Simulation summary

Compound; Symmetry; Case; Functional; Remark; Result
hexagonal close-packed iridium; -; ε_biax = -1% in the (0001) plane; DFT (PBEsol); -; lowest zone-center optical phonon frequency (negative if imaginary) 126.8 1/cm
Ge3Si5; Pmm2, orthorhombic; -; GFN1-xTB (tight binding); -; lowest zone-center optical phonon frequency (negative if imaginary) 70.15 1/cm
InAlPSb; Pmm2, orthorhombic; at the lattice parameters of GaAlPSb; PET-OMat-S (machine-learned potential); -; lowest zone-center optical phonon frequency (negative if imaginary) 47.00 1/cm
IrCo2; P-3m1, trigonal; -; MACE-MPA-0 (machine-learned potential); not the ground state; lowest zone-center optical phonon frequency (negative if imaginary) 96.12 1/cm
LaY; P-6m2, hexagonal; -; MACE-MPA-0 (machine-learned potential); -; lowest zone-center optical phonon frequency (negative if imaginary) 56.92 1/cm
silicon carbide; Amm2, orthorhombic; ε_biax = +2% in the (001) plane; Tersoff (force field); -; lowest zone-center optical phonon frequency (negative if imaginary) 275.6 1/cm
Ga4As3; R-3m, rhombohedral; -; PET-OMat-S (machine-learned potential); -; lowest zone-center optical phonon frequency (negative if imaginary) 26.86 1/cm
WSSe; -; 2D sheet, under an in-plane biaxial strain of +1.2%; PET-OMAD-S (machine-learned potential); -; lowest zone-center optical phonon frequency (negative if imaginary) 195.4 1/cm
InNbC2; P63mc, hexagonal; -; DFT (PBEsol); -; lowest zone-center optical phonon frequency (negative if imaginary) 57.16 1/cm
NaLi2Sb; Fm-3m; -; DFT (PBEsol); -; lowest zone-center optical phonon frequency (negative if imaginary) 142.7 1/cm
Ga5AlP6; C222, orthorhombic; ε_biax = -1.2% in the (001) plane; DFT (PBEsol); -; "lowest zone-center optical phonon frequency (negative if imaginary) 94.28 1/cm; relative permittivity εr (electronic contribution, averaged over directions) 10.16; static refractive index n(0) averaged over directions 3.188"
lonsdaleite (carbon); P63/mmc, hexagonal; ε_biax = +2% in the (0001) plane; SCC-DFTB (tight binding); -; lowest zone-center optical phonon frequency (negative if imaginary) 565.3 1/cm
HfPtS4; P2/m; -; r2SCAN+rVV10; -; lowest zone-center optical phonon frequency (negative if imaginary) -67.41 1/cm
SbAlP2; P-4m2; -; RPBE; -; lowest zone-center optical phonon frequency (negative if imaginary) 83.93 1/cm
HfZrO4; P-4m2; -; SevenNet-0 (machine-learned potential); -; lowest zone-center optical phonon frequency (negative if imaginary) 35.02 1/cm
Pb2TiSnO6; P4/mmm, tetragonal; -; DFT (PBE); -; lowest zone-center optical phonon frequency (negative if imaginary) -213.2 1/cm
Ca4SbBiO; I4mm, tetragonal; -; DFT (PBE); -; lowest zone-center optical phonon frequency (negative if imaginary) 65.58 1/cm
wurtzite InSb; P63mc; +3.6% uniaxial strain along [11-20]; revPBE; -; lowest zone-center optical phonon frequency (negative if imaginary) 29.51 1/cm
gallium nitride; -; [1-100], [0001] shear strain component = +3%; PET-OMat-S (machine-learned potential); -; lowest zone-center optical phonon frequency (negative if imaginary) 139.2 1/cm
InGa5PAs5; Cm, monoclinic; -; GFN1-xTB (tight binding); -; lowest zone-center optical phonon frequency (negative if imaginary) 34.47 1/cm
Sn2GeSi; Pmm2; +2% biaxial strain in the (001) plane, other dimensions held; DFT-LDA; -; lowest zone-center optical phonon frequency (negative if imaginary) 57.86 1/cm
rhombohedral antimony; -; ε_biax = +2.25% in the (0001) plane; PET-MAD-S 1.6 (machine-learned potential); -; lowest zone-center optical phonon frequency (negative if imaginary) 108.2 1/cm
WNi; P4/mmm; +1.6% biaxial strain in the (001) plane, other dimensions held; DFT (PBEsol); -; lowest zone-center optical phonon frequency (negative if imaginary) 163.2 1/cm
V2CN; P4/mmm, tetragonal; (110) plane strained biaxially by -2.4%, remaining dimensions unchanged; PET-OMat-S (machine-learned potential); -; lowest zone-center optical phonon frequency (negative if imaginary) 51.46 1/cm
In2GaAl2P5; R3m, rhombohedral; -; r2SCAN meta-GGA; -; "lowest zone-center optical phonon frequency (negative if imaginary) 45.05 1/cm; relative permittivity εr (electronic contribution, averaged over directions) 8.584; static refractive index n(0) averaged over directions 2.930"
KLiTe; P4/nmm, tetragonal; ε_biax = +1% in the (001) plane; SevenNet-l3i5 (machine-learned potential); -; lowest zone-center optical phonon frequency (negative if imaginary) 60.28 1/cm
TiMoN2; P63/mmc, hexagonal; ε_biax = -2% in the (0001) plane; DFT (PBE); -; lowest zone-center optical phonon frequency (negative if imaginary) 132.7 1/cm
copper(II) sulfide; P42/mmc, tetragonal; -; PET-MAD-S 1.6 (machine-learned potential); -; lowest zone-center optical phonon frequency (negative if imaginary) 133.8 1/cm
gray arsenic; R-3m, rhombohedral; uniaxial strain ∥ [1-100]: -2.4%; PBE+D4; -; lowest zone-center optical phonon frequency (negative if imaginary) 158.2 1/cm
Si2CGe; P-4m2, tetragonal; -; PET-OMAD-S (machine-learned potential); -; lowest zone-center optical phonon frequency (negative if imaginary) 179.7 1/cm
Mg2ZnO3; P-3m1, trigonal; uniaxial strain ∥ [0001]: -1%; rigid-ion Morse (force field); -; lowest zone-center optical phonon frequency (negative if imaginary) 161.0 1/cm
Ni2NBr; P-6m2; -; SevenNet-0 (machine-learned potential); -; lowest zone-center optical phonon frequency (negative if imaginary) -76.47 1/cm